First-principles data

Rb₂MgSiS₄ (C2), start: r²SCAN by G0W0@r2SCAN -> least direct gap by G0W0 from r2SCAN 5.39 eV, excess of the least direct gap over the band gap by G0W0 from r2SCAN 0.00 eV